First-principles data

Crystal; Space group; Method; Result
K2YbMoO8P; Ibca; DFT (r2SCAN); a-axis electron effective mass 44 m₀
W2K4OCl10; I4/mmm; r2SCAN+U+rVV10; "electron mass m* in the basal (ab) plane 32 m₀; electron m* (∥ c) 4.0 m₀"
CdAgNaF4; Imma; DFT (r2SCAN); "effective electron mass in the b direction 0.53 m₀; electron m* (∥ c) 0.53 m₀; a-axis electron effective mass 0.58 m₀"
BiVO5P; P-1; r2SCAN+U; "me* at 13° from [1−10] 1.3 m₀; me* at 22° from [110] 1.6 m₀; electron effective mass in a direction tilted 16 degrees from the c axis 2.5 m₀"
K2FePt2O6; C2/m; r2SCAN+U; "me* at 16° from [10−1] 1.3 m₀; effective electron mass in the b direction 1.6 m₀; me* at 9° from [101] 5.8 m₀"
K3TlNp2S6; C2/m; r2SCAN+rVV10; "effective electron mass in the b direction 19 m₀; me* at 17° from [101] 34 m₀"
InMo2O7F; P2/c; DFT (r2SCAN); "electron m* (∥ c) 0.58 m₀; a-axis electron effective mass 1.3 m₀; effective electron mass in the b direction 1.5 m₀"
MnCdPbCl6; P-31c; r2SCAN+U+rVV10; "electron mass m* in the basal (ab) plane 1.2 m₀; electron m* (∥ c) 1.0 m₀"
rubidium fluorosulfite; P2_1/m; DFT (r2SCAN); "a-axis electron effective mass 0.67 m₀; effective electron mass in the b direction 12 m₀"
V4AmY3O16; C222; DFT (r2SCAN); "a-axis electron effective mass 26 m₀; effective electron mass in the b direction 31 m₀"
CeCaTl2Se4; P2/m; r2SCAN+rVV10; "effective electron mass in the b direction 9.2 m₀; effective mass of electrons in the [101] direction 37 m₀"
C20H14Br4N6O6; P-1; r2SCAN+rVV10; "effective mass of electrons in the [1−11] direction 19 m₀; me* at 15° from [111] 40 m₀"